[optB86b-vdW] KGaS2 (space group C2/c), no spin: D_calc = 2.75 g/cc
[DFT (r2SCAN)] TbTc2Si2 (space group #139): D_calc = 7.99 g/cc, ΔE vs. competing phases = 49 meV atom⁻¹, density of states at the Fermi level = 0.87 per eV per atom
[DFT (r2SCAN)] La3Rh4Ge4 (space group #71): D_calc = 8.23 g/cc, ΔE vs. competing phases = -17 meV atom⁻¹, cohesive energy Ec = 5.45 eV/atom, density of states at the Fermi level = 0.48 per eV per atom; vs expt.: density = 8.32 g/cm³ (U3Ni4Si4 type)
[r2SCAN+rVV10] rhombohedral perovskite LaAlO3: D_calc = 6.57 g/cc, ΔE vs. competing phases = -104 meV atom⁻¹, cohesive energy Ec = 7.00 eV/atom; vs expt.: density = 6.51 g/cm³ (rhombohedral perovskite)
[r2SCAN+rVV10] RbCaSb (space group #129): D_calc = 3.40 g/cc, ΔE vs. competing phases = -85 meV atom⁻¹, cohesive energy Ec = 2.94 eV/atom
[DFT (r2SCAN)] CaLu2S4 (space group Imma): D_calc = 5.12 g/cc, ΔE vs. competing phases = 26 meV atom⁻¹, cohesive energy Ec = 5.57 eV/atom; vs expt.: CaLu2S4 (orthorhombic, Pnma): density = 5.41 g/cm³
[r2SCAN+rVV10] LiRaPt2Al2 (space group #194): D_calc = 8.84 g/cc, ΔE vs. competing phases = 21 meV atom⁻¹, cohesive energy Ec = 4.66 eV/atom, density of states at the Fermi level = 0.36 per eV per atom
[DFT (r2SCAN)] α-LiGaO2 (space group #166): D_calc = 5.13 g/cc, ΔE vs. competing phases = 38 meV atom⁻¹, cohesive energy Ec = 4.70 eV/atom; vs expt.: LiGaO2 (orthorhombic, point group mm2, Pna21): density = 4.187 g/cm³ (single crystal)
[r2SCAN+rVV10] Na2PbF6 (space group #71): D_calc = 5.37 g/cc, cohesive energy Ec = 3.78 eV/atom
[DFT (r2SCAN)] hcp Al (space group #194): D_calc = 2.80 g/cc, ΔE vs. competing phases = 39 meV atom⁻¹, cohesive energy Ec = 3.55 eV/atom, density of states at the Fermi level = 0.39 per eV per atom; vs expt.: Al (fcc, Fm-3m): density = 2.697 g/cm³, cohesive energy = 324 kJ/mol (0 K)
[r2SCAN+U] Rb2NiF6 (space group Fm-3m): D_calc = 3.84 g/cc, ΔE vs. competing phases = -108 meV atom⁻¹
[DFT (r2SCAN)] KTbS2 (space group #166): D_calc = 4.17 g/cc, ΔE vs. competing phases = -207 meV atom⁻¹
[r2SCAN+rVV10] Hf3Rh4Hg2 (space group #139): D_calc = 14.13 g/cc, ΔE vs. competing phases = 49 meV atom⁻¹, cohesive energy Ec = 5.67 eV/atom, density of states at the Fermi level = 0.49 per eV per atom
[r2SCAN+rVV10] K2NiF4-type Ba2ZrO4: D_calc = 6.08 g/cc, ΔE vs. competing phases = -8 meV atom⁻¹, cohesive energy Ec = 6.57 eV/atom
[DFT (r2SCAN)] Li2MgOF2 (space group #139): D_calc = 2.99 g/cc, ΔE vs. competing phases = 17 meV atom⁻¹, cohesive energy Ec = 4.67 eV/atom
[DFT (r2SCAN)] PrNiGe (space group #129): D_calc = 7.43 g/cc, density of states at the Fermi level = 0.814 per eV per atom